First-principles data

crystal	system	functional	Nb-Cl separation at the saddle point (bond formed in the reaction) [Å]	r‡(Nb-Cl), shorter of two cleaved bonds [Å]	Nb-Cl interatomic distance at the saddle point, longer of two bonds the reaction breaks [Å]	ν_imag of the transition state (lower bound) [cm^-1]
Cl-covered Nb(110) (3.3 Cl atoms per nm² on the terrace)	etch step *NbCl2 + *Cl → NbCl3(g) (the Nb is an adatom, and takes Cl from the terrace), surface unit cell of 1.23 nm²	r2SCAN+rVV10	3.20	2.54	3.60	92